Formula; Case; Functional; Total spin-up minus spin-down population of the C atoms [electrons]; Total spin-up minus spin-down population of the N atoms [electrons]; Total spin-up minus spin-down population of the Si atoms [electrons]; Total spin-up minus spin-down population of the Ti atoms [electrons]
4H-carborundum; Ti–N complex (Ti_{Si}–Nᵢ), 4H polytype, charge 0, spin 1/2, on the quasi-cubic site of Si, about Cs symmetry; PBEsol on HSE06 geometries; 0.40; 0.39; 0.20; 0.01